Simulation summary

| Compound | Symmetry | System | Method | N(E) within ~0.2 eV of EF [states/eV per atom] |
|---|---|---|---|---|
| C3 Si5 | Amm2 | pressurized to 16 GPa | hybrid DFT (HSE06) | 0.233 |